Calculated properties

According to LAK, HfTi3Ge4 (Pmmm, #47) has a density of states within about 0.2 eV of the Fermi level of 0.438 states/eV per atom.
At the r2SCAN meta-GGA level, AgInTeSe (P1, #1) (P1 atomic arrangement with 58% mixed pairs) shows a volume of 31 Å³/atom.
According to HSE06 hybrid DFT, BaSb (P-6m2) has a computed band gap of 0.6 eV.
At the r2SCAN meta-GGA level, Cd2HgZnTe4 (Cm, #8) ([001], [010] shear strain component = +1.5%) shows a mean electron mass of 0.06 m_e.
At the r2SCAN meta-GGA level, brownmillerite Sr2In2O5 (-1.5% uniaxial strain parallel to [010]) shows an energy relative to the unstrained cell of 1.477 meV/atom and a uniaxial stress, positive in tension of -1.883 GPa.
At the r2SCAN meta-GGA level, Sr3Au2Fe2O5Se2 (I4/mmm, #139) shows a net moment of 0.7 μB/atom.
At the MGGAC level, Sc2MnNi3 (Cmmm, #65) (+1.6% uniaxial strain parallel to [001]) shows a net moment of 0.8 μB/atom.
According to r2SCAN meta-GGA, InSc2Al4N7 (R3m, #160) (ε_biax = -1% in the (0001) plane) has a hole mass (harmonic mean over directions) of 0.760 m_e, an energy relative to the unstrained cell of 3.080 meV/atom and a mean in-plane stress, positive in tension of -3.852 GPa.
According to PET-OMat-S (machine-learned potential), Ba2LiAuIn4 (Amm2, #38) has a volume of 30 Å³/atom.
According to MS-PBEl, NiPtO3 (R-3, #148) has a largest spin moment on one atom of 1.602 μB.
At the HSE06 hybrid DFT level, PdWS2Se2 (P-3m1, #164) shows a density of states within about 0.2 eV of the Fermi level of 0.193 states/eV per atom.
At the r2SCAN meta-GGA level, CsAgF6 (R-3) shows an energy of formation of -1.5 eV/atom.